Relaxed structures from a DFT study of the aqueous cleavage of the Si-Si bond of SiH2(SiH3)-SiH3 (a cluster model of silicon) by OH⁻; 2 further explicit waters

They can include metastable forms and fragments. Learned potentials proposed many of the starting structures.

The reactants' complex (13 H, 3 O and 3 Si atoms, charge -1, singlet), relaxed in B3LYP-D4 in a continuum of water:
19
pbc="F F F"
Si 1.592 1.26 1.234
Si -0.565 1.48 0.335
Si -0.482 1.4 -2.009
O -2.114 -1.926 -1.138
O 0.231 -2.056 2.179
O 0.329 -2.272 -0.39
H 2.383 2.476 0.898
H 2.29 0.082 0.66
H 1.558 1.123 2.714
H -1.123 2.799 0.749
H -1.467 0.421 0.858
H 0.261 0.201 -2.472
H 0.226 2.608 -2.516
H -1.845 1.378 -2.602
H -2.481 -1.263 -0.535
H 1.143 -1.974 2.493
H 0.307 -2.122 1.155
H 0.89 -1.58 -0.768
H -1.134 -2.035 -0.842

The products' complex (13 H, 3 O and 3 Si atoms, charge -1, singlet), relaxed in B3LYP-D4 in a continuum of water:
19
pbc="F F F"
Si 1.067 -1.872 -1.535
Si -0.769 -1.662 -0.061
Si 1.477 1.567 1.315
O -1.5 -0.234 -0.178
O -2.651 0.868 1.901
O -0.861 1.342 -2.17
H 2.066 -0.777 -1.374
H 1.794 -3.159 -1.319
H 0.639 -1.858 -2.964
H -1.669 -2.825 -0.375
H -0.253 -1.955 1.317
H 2.647 2.266 1.907
H 0.246 2.004 2.018
H 1.382 1.912 -0.123
H -2.192 0.44 1.109
H -1.946 1.344 2.364
H 1.652 0.105 1.472
H -0.028 1.757 -1.906
H -1.1 0.739 -1.397

An intermediate (13 H, 3 O and 3 Si atoms, charge -1, singlet), relaxed in B3LYP-D4 in a continuum of water:
19
pbc="F F F"
Si 1.637 -1.277 -1.305
Si -0.353 -0.77 -0.167
Si -0.394 -1.235 2.136
O -2.02 2.289 1.321
O 0.023 1.08 0.037
O 0.269 2.299 -2.349
H 2.281 -2.477 -0.69
H 2.691 -0.218 -1.364
H 1.357 -1.651 -2.725
H -0.747 -2.302 -0.378
H -1.58 -0.32 -0.899
H -1.784 -1.551 2.589
H 0.412 -2.461 2.42
H 0.106 -0.178 3.068
H -1.266 1.847 0.842
H -2.802 1.778 1.065
H 0.832 1.256 0.544
H 0.199 1.848 -1.462
H 1.141 2.044 -2.684

An intermediate (13 H, 3 O and 3 Si atoms, charge -1, singlet), relaxed in B3LYP-D4 in a continuum of water:
19
pbc="F F F"
Si -2.292 0.538 -0.309
Si -0.548 1.549 -1.52
Si 0.481 -2.276 -0.572
O 0.931 0.872 -1.163
O 1.983 1.56 1.287
O 0.732 -0.497 2.707
H -3.518 1.379 -0.419
H -2.624 -0.817 -0.821
H -1.94 0.426 1.131
H -0.837 1.462 -2.979
H -0.45 2.988 -1.165
H -0.562 -3.093 -1.322
H 1.579 -3.331 -0.521
H -0.075 -2.516 0.834
H 0.88 -0.149 -1.03
H 2.946 1.449 1.259
H 1.675 1.352 0.373
H 1.189 0.224 2.216
H 0.45 -1.12 2.014
